Simulation summary

[r2SCAN] PdSe2I in #51: net moment = 0.00 μB/atom
[PBE] KNaPt2Te4 in #8: net moment = 0.00 μB/atom
[PBE] layered LiRhO2: volume = 9.7 Å³/atom
[PBE] Ag2Se in #119: energy of formation = -0.01 eV/atom; vs measured: Ag2Se (P212121): formation enthalpy = -38 kJ/mol (298 K)
[r2SCAN] Ti2FeGa8 in P4/mmm: shear modulus = 46.5 GPa, Young's modulus = 122 GPa
[r2SCAN] TlS in #33: density = 6.69 g/cm³, energy above competing phases = 46 meV/atom, cohesive energy = 2.81 eV/atom; vs measured: TlS (tetragonal, I4/mcm): density = 7.61 g/cm³
[r²SCAN+U] LiMgFeF6 in #146: density = 3.30 g/cm³
[r²SCAN+U] NiMnO(PO4) in C2/c: energy of formation = -2.10 eV/atom